First-principles data

formula & case & functional & remark & result \\
\hline
a 5-layer stack of GaS in AbbA CaaC AbbA CaaC AbbA stacking & sites lettered from the bottom, anions in capitals & rev-vdW-DF2 & not checked against measurements & lattice constant (fixed at the lone layer's) 3.600 Å; interlayer binding energy (per interface) 15.91 meV/Å²; electrostatic potential step (vacuum above minus below) 0.0 mV; out-of-plane 2D polarization (positive upward) 0.000 pC/m \\
parallel bilayer of WS2 on MoS2 sliding from AbA BcB to AbA CaC stacking & stacking order: bottom → top, anions: uppercase, in-plane lattices: strained to match & r2SCAN+rVV10 & not checked against measurements & lattice constant 3.172 Å; biaxial strain of the MoS2 layer 0.03 %; biaxial strain of the WS2 layer -0.03 %; change in the electrostatic potential step (vacuum above minus below) 107.7 mV; switchable 2D polarization (half the magnitude of the change in the vertical dipole per area) 0.477 pC/m; interlayer binding energy (in AbA CaC stacking) 21.55 meV/Å² \\